Au3Ga6Sr2(10-10) surface in P-62m, No. 189, 20.3 Å thick layer
functional: r²SCAN+rVV10
remark: doubtful: it includes the strain energy of another functional's geometry
surface energy σ: 1.03 J/m²

LaVO4 in P21/c, Ru substituting for V, 1 in 4
functional: TM
cell spin magnetic moment: 1 μ_B
maximum local spin moment: 0.623 μ_B

Na2CaGeBr6 in R3
functional: vdW-DF-C09
calculated widest gap in the density of states around EF: 3.483 eV
calculated occupied-unoccupied gap: 3.483 eV

Y2Pt4InGa3 in P-4m2, neutral Y-on-Ga antisite (8-fold site), 30-atom cell, from the pure elements
functional: PBEsol
energy of formation: 0.05 eV